DFT results

Si-site P complexed with H in the vicinity of the Si(001)–Si4O5N2 interface, Si side of interface 1, d = 3.5 Å by HISS (remark: one site in one model; its depth differs with its charge; not checked against measurements) => binding energy E_b with respect to a free H atom (E_F at the Si VBM, E_b > 0 if bound) 1.86 eV, dissociation energy to release a free H atom with the Fermi level at midgap of Si (positive if bound) 1.48 eV, binding energy E_b with respect to a free H atom (E_F at the Si CBM, E_b > 0 if bound) 2.18 eV